Calculated properties

orthorhombic Ba₂C₃ (barium carbide) [Pnnm, no. 58] / MN12-L / calculated direct band gap 0.712 eV
ScSiO [R-3m] / DFT-HSE06 / calculated direct band gap 1.464 eV / hole conductivity effective mass (directional harmonic mean) 0.776 m_0 / median optical transition energy E_med 4.274 eV